Relaxed structures from a DFT study of Hf on In's site near the interface of amorphous HfO2 on amorphous In3GaZn2O8

They can include metastable forms and reference structures, such as a clean host or a free molecule. Learned potentials proposed many of the starting structures, and made any amorphous part.

A periodic cell (Ga10Hf41In29O160Zn20, charge +1), relaxed in r2SCAN:
260
Lattice="11 0 0 0 11 0 0 0 26.6804" pbc="T T T"
O 4.352 5.713 0.332
In 1.731 9.235 0.266
O 5.062 10.995 0.527
Ga 0.849 4.065 0.739
O 3.478 8.238 0.742
In 9.638 1.814 0.948
O 10.528 5.383 0.921
Zn 5.07 1.872 1.055
O 0.417 7.77 1.133
O 6.995 5.289 1.442
Zn 6.921 7.386 1.422
O 7.436 9.622 1.478
O 8.87 7.332 1.596
In 9.638 9.383 1.807
O 0.586 2.595 1.911
O 0.728 10.185 1.932
In 1.886 0.93 1.994
O 1.947 5.02 2.006
In 4.867 9.488 1.963
In 3.67 6.48 2.11
Zn 7.227 0.405 2.215
In 8.889 5.263 2.326
O 3.568 2.152 2.387
Ga 0.745 6.441 2.406
O 9.243 0.398 2.501
O 6.395 2.25 2.527
Zn 5.928 4.107 2.485
O 9.134 3.192 2.746
O 5.396 7.593 2.774
O 3.15 10.396 2.97
Zn 3.02 3.769 3.294
O 2.136 7.297 3.327
O 4.588 5.003 3.502
O 5.827 10.688 3.54
O 10.534 5.891 3.678
Zn 4.312 0.877 3.771
In 1.587 9.217 3.758
Zn 7.775 2.36 3.934
In 10.972 3.399 3.943
O 10.308 9.084 3.912
O 7.917 5.651 4.214
O 0.698 1.293 4.255
In 9.992 0.114 4.551
In 5.795 6.596 4.657
In 9.281 7.375 4.691
O 1.849 3.83 4.831
O 7.318 8.093 4.938
O 8.059 0.676 4.991
In 6.669 9.953 5.33
O 3.566 1.394 5.42
O 7.094 3.08 5.622
O 9.81 3.68 5.638
Ga 8.113 4.654 5.803
O 3.89 6.901 5.783
O 1.895 9.167 5.832
In 2.598 5.273 6.14
In 1.598 1.437 6.179
O 6.334 5.473 6.311
O 4.767 9.71 6.39
O 10.772 0.125 6.566
Zn 5.488 3.568 6.642
O 9.965 8.035 6.551
Ga 3.409 8.448 6.634
Ga 4.274 0.448 6.839
In 7.638 1.46 6.992
Zn 0.377 9.269 7.02
O 7.442 10.389 7.228
O 3.803 4.097 7.311
O 5.567 1.603 7.407
O 8.842 5.43 7.377
O 1.004 5.598 7.398
In 10.548 4.053 7.66
O 2.718 0.411 7.795
O 0.882 2.394 7.936
Ga 9.22 7.147 7.921
O 9.103 2.37 8.087
Zn 6.593 6.057 8.097
O 2.933 8.134 8.473
In 10.394 0.69 8.574
O 6.453 4.082 8.673
O 7.617 7.613 8.731
Zn 1.445 6.663 8.945
O 0.544 9.754 8.982
In 6.966 9.677 9.077
In 4.463 4.45 9.275
O 10.479 7.144 9.326
Zn 5.399 1.383 9.418
Zn 2.102 2.233 9.427
In 2.69 10.092 9.443
O 4.912 10.474 9.575
O 7.265 1.304 9.727
O 5.379 6.423 9.678
O 8.987 10.138 9.694
In 8.048 3.388 9.781
O 10.013 4.34 9.785
O 4.021 2.558 9.968
O 2.804 5.44 9.979
Ga 10.294 8.897 10.208
O 10.413 1.264 10.545
In 3.751 7.356 10.541
O 2.281 0.68 10.729
Ga 9.747 5.964 10.787
O 1.547 3.244 11.099
O 1.612 7.142 11.1
In 6.921 7.065 11.088
O 6.48 9.073 11.083
O 7.962 5.296 11.184
In 8.49 0.641 11.265
O 9.076 7.721 11.297
O 3.378 9.202 11.441
Ga 5.037 10.158 11.573
Zn 0.747 0.358 11.824
O 8.492 2.747 11.825
In 10.587 3.062 11.757
Hf 1.938 5.085 11.869
O 10.945 9.554 11.909
In 3.562 2.028 12
O 5.405 0.916 12.223
O 10.826 5.303 12.166
O 3.728 4.152 12.319
O 5.127 6.816 12.437
In 1.4 8.284 12.833
Zn 8.022 4.297 12.945
O 8.046 10.622 12.983
In 9.127 8.776 13.119
O 10.78 1.407 13.159
Ga 4.859 5.184 13.278
O 2.576 1.008 13.55
O 2.175 6.347 13.571
O 5.123 9.848 13.6
O 6.301 4.158 13.702
O 1.109 3.869 13.78
O 7.623 7.602 13.916
O 10.662 7.57 13.932
Zn 5.765 8.027 13.937
Hf 6.328 0.395 14.207
O 9.235 4.651 14.394
Hf 0.076 5.634 14.419
Zn 3.336 10.39 14.372
Hf 1.157 2.057 14.674
O 2.266 8.751 14.692
Zn 9.776 0.696 14.757
O 5.2 1.928 15.038
O 4.336 5.336 15.067
O 8.047 0.39 15.371
O 0.475 10.929 15.38
Zn 8.277 6.715 15.483
Hf 3.085 6.939 15.451
O 4.861 7.983 15.65
O 10.408 2.437 15.657
Hf 5.83 3.891 15.719
O 1.5 5.759 16.002
O 5.792 10.745 16.126
O 2.442 2.435 16.191
O 7.495 2.782 16.315
O 7.01 5.412 16.335
O 10.005 5.985 16.264
O 3.071 10.758 16.305
Hf 9.231 3.907 16.413
Hf 1.336 9.737 16.691
Hf 4.327 1.237 16.823
O 7.628 7.94 16.989
Hf 5.786 8.922 17.178
Hf 7.777 0.918 17.31
O 4.708 3.387 17.301
O 2.474 7.827 17.314
O 10.786 8.298 17.383
O 0.066 4.09 17.623
O 9.47 10.679 17.64
Hf 0.6 6.422 17.724
Hf 1.949 3.321 17.903
O 8.591 4.628 18.218
O 5.927 1.263 18.288
O 9.187 2.05 18.282
Hf 7.062 6.012 18.315
Hf 9.01 8.805 18.315
O 5.284 7.369 18.395
O 4.476 9.881 18.514
O 7.204 10.021 18.49
O 1.264 10.662 18.48
O 3.334 1.903 18.649
O 2.154 5.145 18.761
O 0.857 2.116 19.123
Hf 10.447 0.545 19.246
O 5.958 4.819 19.324
Hf 5.224 3 19.421
Hf 10.003 3.654 19.45
Hf 3.585 8.133 19.369
O 10.644 5.853 19.528
O 8.319 7.179 19.465
O 1.457 7.691 19.739
O 9.986 9.472 19.987
Hf 5.882 10.685 20.021
Hf 2.481 0.666 20.067
O 6.803 2.426 20.492
O 4.496 1.021 20.703
O 9.795 1.921 20.729
O 8.682 4.498 20.745
Hf 1.502 5.754 20.668
O 3.606 6.571 20.662
O 2.698 9.692 20.719
O 5.068 9.022 20.9
O 0.621 0.168 21.006
O 0.458 3.97 21.049
O 4.282 3.677 21.131
Hf 9.267 6.345 21.144
Hf 0.685 9.059 21.19
O 7.315 10.643 21.372
O 2.286 1.91 21.704
O 0.08 6.966 21.894
Hf 7.465 3.455 21.993
Hf 0.305 2.123 22.085
O 8.005 7.614 22.089
Hf 4.393 5.477 22.209
O 6.405 5.186 22.389
Hf 4.137 2.129 22.638
O 2.252 5.618 22.55
Hf 3.895 9.116 22.582
Hf 8.19 9.527 22.668
O 1.95 8.549 22.816
O 10.205 9.395 22.796
O 4.194 0.011 23.109
O 8.857 5.373 23.097
O 6.175 2.335 23.258
O 8.875 2.604 23.289
O 4.792 7.354 23.277
O 4.029 4.035 23.615
O 0.602 0.653 23.731
O 0.429 3.228 23.817
Hf 7.258 6.576 23.807
Hf 1.347 6.855 23.836
O 7.269 8.637 24.274
O 8.604 10.915 24.271
Hf 9.724 4.188 24.541
O 3.208 1.814 24.55
Hf 7.505 1.704 24.699
Hf 10.502 10.233 24.693
O 6.129 0.171 24.936
O 10.929 5.891 24.912
O 3.732 9.181 24.865
O 5.755 5.776 25
O 2.801 6.288 25.064
O 0.583 8.487 25.245
Hf 4.123 0.101 25.258
Hf 1.176 1.877 25.27
O 8.057 3.497 25.518
O 8.396 6.267 25.514
Hf 3.874 4.292 25.586
Hf 4.484 7.364 25.59
Hf 7.287 9.869 26.077
O 10.844 0.549 26.21
O 10.61 3.112 26.202
O 9.296 9.137 26.226
O 5.32 3.115 26.312
O 2.184 3.491 26.283
Zn 6.769 4.686 26.312
Hf 10.037 7.102 26.356
O 2.386 0.293 26.515
O 6.036 8.277 26.569
O 7.916 0.947 26.674

A periodic cell (Ga10Hf41In29O160Zn20, charge +1), relaxed in HSE06:
260
Lattice="11 0 0 0 11 0 0 0 26.6804" pbc="T T T"
O 4.351 5.768 0.331
In 1.725 9.236 0.27
O 5.045 0.025 0.544
Ga 0.842 4.069 0.749
O 3.483 8.279 0.737
O 10.527 5.394 0.927
In 9.655 1.813 0.954
Zn 5.073 1.893 1.082
O 0.42 7.783 1.127
O 7.029 5.314 1.441
Zn 6.923 7.408 1.423
O 7.451 9.649 1.471
O 8.878 7.36 1.587
In 9.639 9.404 1.806
In 1.914 0.929 1.932
O 0.61 2.583 1.914
O 0.727 10.2 1.93
O 1.95 5.054 1.976
In 4.857 9.516 1.966
In 3.676 6.519 2.106
Zn 7.223 0.415 2.23
In 8.907 5.285 2.341
O 3.564 2.155 2.408
Ga 0.749 6.458 2.402
O 9.245 0.415 2.504
O 6.428 2.279 2.524
Zn 5.945 4.135 2.463
O 9.173 3.22 2.765
O 5.392 7.628 2.776
O 3.131 10.407 2.961
Zn 3.023 3.809 3.257
O 2.139 7.335 3.296
O 4.604 5.037 3.47
O 5.805 10.705 3.55
O 10.522 5.963 3.669
In 1.576 9.232 3.749
Zn 4.264 0.872 3.799
Zn 7.793 2.385 3.939
O 10.299 9.114 3.914
In 10.988 3.382 3.971
O 7.927 5.671 4.222
O 0.653 1.321 4.327
In 9.973 0.121 4.558
In 5.788 6.61 4.654
In 9.27 7.405 4.683
O 1.849 3.93 4.769
O 7.306 8.111 4.924
O 8.049 0.677 4.99
In 6.65 9.957 5.328
O 3.511 1.362 5.453
O 7.117 3.093 5.635
O 9.825 3.713 5.647
Ga 8.125 4.671 5.804
O 3.87 6.905 5.778
O 1.883 9.185 5.821
In 1.563 1.327 6.23
In 2.591 5.271 6.151
O 6.339 5.492 6.299
O 4.753 9.712 6.381
O 10.733 0.087 6.589
O 9.964 7.997 6.551
Ga 3.394 8.453 6.627
Zn 5.511 3.59 6.663
Ga 4.273 0.444 6.858
In 7.631 1.46 6.98
Zn 0.363 9.243 7.027
O 7.403 10.401 7.226
O 3.822 4.13 7.314
O 5.567 1.609 7.396
O 8.832 5.408 7.399
O 1.012 5.557 7.425
In 10.546 4.027 7.665
O 2.726 0.377 7.825
O 0.868 2.355 7.943
Ga 9.225 7.119 7.928
O 9.096 2.343 8.081
Zn 6.589 6.052 8.096
O 2.919 8.133 8.465
In 10.367 0.67 8.591
O 6.445 4.087 8.692
O 7.62 7.61 8.716
Zn 1.449 6.646 8.958
O 0.534 9.746 8.994
In 6.969 9.656 9.068
In 4.455 4.444 9.278
O 10.477 7.136 9.336
Zn 5.406 1.383 9.413
Zn 2.092 2.213 9.442
In 2.693 10.072 9.463
O 4.942 10.473 9.566
O 5.368 6.422 9.677
O 8.973 10.138 9.696
O 7.268 1.343 9.757
In 8.05 3.388 9.778
O 9.995 4.331 9.778
O 4.02 2.556 9.973
O 2.815 5.433 10.002
Ga 10.281 8.893 10.21
O 10.4 1.246 10.555
In 3.751 7.338 10.556
O 2.284 0.663 10.741
Ga 9.739 5.951 10.79
O 1.53 3.24 11.092
In 6.908 7.048 11.072
O 1.632 7.129 11.125
O 6.487 9.051 11.07
O 7.957 5.298 11.187
In 8.478 0.65 11.271
O 9.065 7.712 11.289
O 3.413 9.193 11.405
Ga 5.058 10.147 11.562
Zn 0.736 0.342 11.823
O 8.51 2.754 11.825
In 10.589 3.046 11.761
Hf 1.935 5.063 11.884
O 10.94 9.531 11.911
In 3.573 2.009 11.996
O 5.406 0.901 12.222
O 10.822 5.291 12.161
O 3.719 4.126 12.337
O 5.128 6.79 12.436
In 1.356 8.246 12.85
Zn 8.017 4.287 12.951
O 8.052 10.617 12.974
In 9.104 8.761 13.101
O 10.797 1.407 13.166
Ga 4.851 5.165 13.285
O 2.597 1.016 13.553
O 2.158 6.331 13.584
O 5.131 9.845 13.598
O 6.297 4.15 13.71
O 1.109 3.865 13.772
O 7.621 7.623 13.944
O 10.631 7.552 13.926
Zn 5.756 8.018 13.934
Hf 6.333 0.387 14.21
O 9.234 4.645 14.402
Hf 0.072 5.619 14.42
Zn 3.335 10.379 14.371
Hf 1.173 2.049 14.673
O 2.259 8.742 14.67
Zn 9.792 0.712 14.783
O 5.215 1.921 15.048
O 4.341 5.338 15.07
O 8.05 0.401 15.368
O 0.493 10.941 15.396
Zn 8.277 6.721 15.497
Hf 3.077 6.937 15.452
O 10.43 2.454 15.66
Hf 5.838 3.89 15.726
O 4.85 7.982 15.652
O 1.497 5.751 16.002
O 5.804 10.745 16.135
O 2.448 2.433 16.2
O 7.501 2.784 16.324
O 7.013 5.409 16.347
O 10.012 5.98 16.263
O 3.082 10.751 16.306
Hf 9.236 3.906 16.423
Hf 1.348 9.739 16.706
Hf 4.33 1.242 16.828
O 7.625 7.935 17.013
Hf 5.781 8.919 17.18
Hf 7.775 0.919 17.31
O 4.722 3.371 17.301
O 2.45 7.829 17.295
O 10.779 8.3 17.394
O 0.065 4.095 17.635
Hf 0.598 6.422 17.718
O 9.458 10.684 17.653
Hf 1.944 3.323 17.905
O 8.601 4.637 18.222
O 5.929 1.26 18.301
O 9.194 2.054 18.279
Hf 7.068 6.014 18.323
Hf 9.008 8.81 18.329
O 5.285 7.373 18.402
O 4.48 9.874 18.519
O 7.197 10.02 18.491
O 1.264 10.671 18.485
O 3.338 1.916 18.656
O 2.148 5.146 18.759
O 0.863 2.12 19.129
Hf 10.45 0.554 19.248
O 5.958 4.814 19.309
Hf 5.229 2.999 19.432
Hf 3.608 8.135 19.404
Hf 10.004 3.66 19.456
O 10.654 5.867 19.535
O 8.324 7.184 19.477
O 1.482 7.7 19.754
O 9.995 9.485 19.991
Hf 5.872 10.682 20.017
Hf 2.479 0.682 20.074
O 6.803 2.439 20.506
O 4.495 1.024 20.704
O 9.806 1.929 20.726
O 8.683 4.506 20.747
Hf 1.509 5.764 20.668
O 3.612 6.554 20.668
O 2.697 9.71 20.732
O 5.05 9.015 20.899
O 0.625 0.182 21.005
O 0.458 3.981 21.048
Hf 9.278 6.347 21.147
O 4.304 3.682 21.153
Hf 0.692 9.071 21.192
O 7.301 10.621 21.369
O 2.292 1.921 21.709
O 0.091 6.977 21.895
Hf 7.461 3.475 22.002
Hf 0.31 2.137 22.082
O 8.025 7.618 22.099
Hf 4.39 5.484 22.233
O 6.406 5.207 22.399
Hf 4.144 2.138 22.648
O 2.252 5.627 22.555
Hf 3.891 9.135 22.596
Hf 8.199 9.531 22.668
O 1.952 8.56 22.82
O 10.213 9.406 22.799
O 4.213 0.027 23.119
O 8.859 5.375 23.092
O 6.182 2.346 23.269
O 8.872 2.621 23.29
O 4.784 7.373 23.277
O 4.032 4.039 23.637
O 0.598 0.671 23.727
O 0.416 3.238 23.821
Hf 7.27 6.586 23.808
Hf 1.349 6.867 23.834
O 7.284 8.645 24.273
O 8.612 10.916 24.264
O 3.204 1.812 24.557
Hf 9.717 4.21 24.552
Hf 7.525 1.709 24.692
Hf 10.513 10.246 24.69
O 10.937 5.907 24.916
O 3.74 9.201 24.856
O 6.139 0.19 24.958
O 5.76 5.807 25.003
O 2.813 6.309 25.059
O 0.594 8.504 25.247
Hf 4.132 0.114 25.266
Hf 1.173 1.899 25.259
O 8.046 3.508 25.505
O 8.417 6.26 25.501
Hf 3.857 4.339 25.601
Hf 4.495 7.394 25.591
Hf 7.311 9.884 26.075
O 10.854 0.567 26.201
O 10.602 3.124 26.213
O 9.313 9.151 26.224
O 2.173 3.508 26.279
Zn 6.768 4.7 26.314
O 5.285 3.184 26.377
Hf 10.04 7.114 26.366
O 2.385 0.286 26.515
O 6.045 8.308 26.566
O 7.947 0.962 26.66

A periodic cell (Ga10Hf41In29O160Zn20, net moment 1 μB), relaxed in HSE06:
260
Lattice="11 0 0 0 11 0 0 0 26.6804" pbc="T T T"
O 4.342 5.759 0.322
In 1.723 9.234 0.275
O 5.047 0.011 0.526
Ga 0.83 4.066 0.744
O 3.486 8.272 0.721
O 10.508 5.381 0.903
In 9.643 1.811 0.953
Zn 5.073 1.881 1.083
O 0.429 7.759 1.109
O 7.019 5.306 1.433
Zn 6.917 7.4 1.417
O 7.443 9.649 1.461
O 8.873 7.353 1.56
In 9.633 9.394 1.808
O 0.595 2.576 1.893
O 0.719 10.185 1.917
In 1.892 0.925 1.958
O 1.943 5.048 1.97
In 4.848 9.514 1.967
In 3.676 6.509 2.104
Zn 7.225 0.394 2.276
In 8.901 5.282 2.335
O 3.558 2.149 2.4
Ga 0.752 6.456 2.406
O 9.242 0.407 2.495
O 6.426 2.267 2.517
Zn 5.951 4.127 2.48
O 9.164 3.215 2.75
O 5.392 7.623 2.761
O 3.126 10.401 2.957
Zn 3.019 3.8 3.264
O 2.143 7.336 3.29
O 4.598 5.032 3.467
O 5.797 10.691 3.554
O 10.518 5.947 3.659
Zn 4.263 0.871 3.797
In 1.573 9.231 3.77
Zn 7.795 2.387 3.937
O 10.295 9.096 3.905
In 10.977 3.386 3.97
O 7.917 5.662 4.214
O 0.66 1.32 4.304
In 9.979 0.112 4.556
In 5.781 6.609 4.657
In 9.268 7.399 4.695
O 1.844 3.919 4.776
O 7.299 8.101 4.932
O 8.047 0.672 4.98
In 6.65 9.95 5.342
O 3.516 1.365 5.451
O 7.105 3.093 5.628
O 9.813 3.717 5.65
Ga 8.115 4.672 5.806
O 3.875 6.901 5.784
O 1.891 9.172 5.842
In 1.562 1.354 6.222
In 2.584 5.272 6.151
O 6.335 5.486 6.303
O 4.757 9.711 6.407
O 10.743 0.096 6.588
O 9.959 8.003 6.563
Ga 3.403 8.444 6.643
Zn 5.499 3.586 6.656
Ga 4.27 0.447 6.857
In 7.633 1.463 6.967
Zn 0.363 9.249 7.032
O 7.417 10.404 7.236
O 3.811 4.124 7.318
O 5.568 1.609 7.402
O 8.824 5.411 7.41
O 1.004 5.562 7.429
In 10.54 4.031 7.668
O 2.728 0.405 7.838
Ga 9.222 7.122 7.939
O 0.863 2.365 7.95
O 9.086 2.35 8.09
Zn 6.589 6.052 8.097
O 2.927 8.13 8.491
In 10.364 0.675 8.587
O 6.441 4.091 8.701
O 7.617 7.609 8.74
Zn 1.445 6.648 8.958
O 0.537 9.747 9.006
In 6.968 9.666 9.076
In 4.45 4.448 9.275
O 10.475 7.133 9.35
Zn 5.402 1.385 9.407
Zn 2.103 2.209 9.434
In 2.691 10.081 9.464
O 4.932 10.475 9.588
O 5.363 6.425 9.68
O 8.973 10.137 9.711
O 7.258 1.34 9.773
In 8.042 3.386 9.781
O 9.997 4.326 9.797
O 4.023 2.56 9.982
O 2.812 5.434 10.01
Ga 10.284 8.895 10.218
In 3.744 7.35 10.548
O 10.397 1.246 10.556
O 2.287 0.667 10.752
Ga 9.742 5.954 10.802
O 1.539 3.24 11.105
O 1.629 7.128 11.135
In 6.911 7.056 11.053
O 6.489 9.061 11.087
O 7.959 5.303 11.199
In 8.475 0.647 11.275
O 9.069 7.714 11.304
O 3.403 9.195 11.435
Ga 5.052 10.151 11.569
In 10.585 3.051 11.731
Zn 0.731 0.346 11.819
O 8.507 2.753 11.834
Hf 1.941 5.067 11.89
O 10.942 9.537 11.925
In 3.571 2.014 11.998
O 5.405 0.904 12.242
O 10.828 5.291 12.175
O 3.723 4.131 12.35
O 5.142 6.794 12.444
In 1.374 8.259 12.85
Zn 8.022 4.29 12.954
O 8.06 10.627 12.991
In 9.115 8.766 13.11
O 10.807 1.424 13.165
Ga 4.861 5.171 13.287
O 2.606 1.026 13.567
O 2.17 6.342 13.592
O 5.134 9.847 13.611
O 6.303 4.152 13.72
O 1.127 3.881 13.794
O 10.647 7.56 13.935
Zn 5.766 8.02 13.931
O 7.633 7.645 13.972
Hf 6.336 0.39 14.209
O 9.234 4.658 14.411
Hf 0.079 5.628 14.425
Zn 3.339 10.384 14.371
Hf 1.176 2.063 14.668
O 2.259 8.749 14.688
Zn 9.792 0.72 14.769
O 5.221 1.925 15.057
O 4.346 5.34 15.076
O 8.054 0.416 15.373
O 0.487 10.941 15.397
Zn 8.287 6.719 15.503
Hf 3.084 6.939 15.455
O 10.43 2.457 15.659
Hf 5.84 3.895 15.731
O 4.856 7.984 15.655
O 1.505 5.758 16.01
O 5.811 10.749 16.141
O 2.45 2.433 16.203
O 7.504 2.793 16.333
O 10.02 5.985 16.272
O 3.086 10.755 16.309
Hf 9.243 3.909 16.421
O 7.011 5.416 16.351
Hf 1.35 9.743 16.696
Hf 4.333 1.244 16.829
O 7.628 7.935 17.019
Hf 5.786 8.921 17.18
Hf 7.776 0.922 17.311
O 4.717 3.377 17.305
O 2.46 7.83 17.305
O 10.784 8.305 17.395
O 0.072 4.094 17.634
Hf 0.606 6.428 17.724
O 9.459 10.686 17.653
Hf 1.95 3.325 17.905
O 8.606 4.64 18.22
O 5.93 1.263 18.302
O 9.199 2.055 18.278
Hf 7.073 6.017 18.325
Hf 9.011 8.812 18.329
O 5.29 7.376 18.404
O 4.484 9.876 18.517
O 7.201 10.022 18.493
O 1.266 10.673 18.482
O 3.34 1.916 18.657
O 2.154 5.148 18.761
O 0.868 2.12 19.127
Hf 10.455 0.554 19.245
O 5.96 4.817 19.307
Hf 5.23 3.002 19.433
Hf 3.606 8.136 19.397
Hf 10.008 3.66 19.453
O 10.657 5.864 19.534
O 8.331 7.185 19.477
O 1.479 7.698 19.75
O 9.995 9.487 19.989
Hf 5.874 10.684 20.016
Hf 2.48 0.681 20.072
O 6.806 2.445 20.503
O 4.497 1.026 20.702
O 9.81 1.928 20.722
O 8.682 4.504 20.736
Hf 1.51 5.763 20.668
O 3.611 6.559 20.666
O 2.699 9.708 20.724
O 5.054 9.018 20.898
O 0.627 0.179 21.002
O 0.458 3.981 21.046
O 4.298 3.684 21.146
Hf 9.28 6.342 21.148
Hf 0.693 9.07 21.19
O 7.305 10.624 21.363
O 2.291 1.921 21.705
O 0.092 6.975 21.891
Hf 7.465 3.48 22.003
Hf 0.309 2.135 22.086
O 8.027 7.613 22.093
Hf 4.388 5.487 22.233
O 6.404 5.206 22.392
Hf 4.143 2.139 22.647
O 2.251 5.627 22.551
Hf 3.893 9.133 22.594
Hf 8.203 9.528 22.66
O 1.955 8.559 22.812
O 10.217 9.4 22.791
O 4.203 0.028 23.111
O 8.853 5.365 23.078
O 6.181 2.345 23.255
O 8.877 2.617 23.28
O 4.788 7.369 23.268
O 4.031 4.039 23.63
O 0.596 0.67 23.721
O 0.418 3.238 23.814
Hf 7.266 6.585 23.806
Hf 1.347 6.869 23.835
O 8.615 10.914 24.244
O 7.284 8.645 24.259
O 3.204 1.815 24.551
Hf 9.714 4.207 24.55
Hf 7.526 1.7 24.681
Hf 10.511 10.241 24.689
O 3.747 9.197 24.843
O 6.136 0.185 24.939
O 10.934 5.905 24.903
O 5.757 5.801 24.997
O 2.811 6.307 25.047
O 0.596 8.502 25.238
Hf 4.127 0.112 25.263
Hf 1.168 1.892 25.262
O 8.031 3.509 25.483
O 8.418 6.252 25.482
Hf 3.85 4.33 25.597
Hf 4.493 7.39 25.592
Hf 7.305 9.886 26.072
O 10.848 0.56 26.192
O 10.59 3.112 26.196
O 9.307 9.146 26.208
O 2.159 3.513 26.265
Zn 6.753 4.684 26.313
O 5.274 3.168 26.365
Hf 10.036 7.11 26.36
O 2.381 0.287 26.503
O 6.054 8.294 26.545
O 7.949 0.958 26.631
